DFT results

formula, case, method, remark, "free-surface segregation energy, ΔE_seg^FS, relative to substitutional solute in bulk Mo, for the lowest-energy site on either fracture surface (negative = segregation favored) [eV]"
Nb at a Σ = 7 (321)[1̄11] symmetric tilt boundary in BCC Mo, 0.93 nm² per solute atom, DFT-r2SCAN, not checked against measurements, -0.14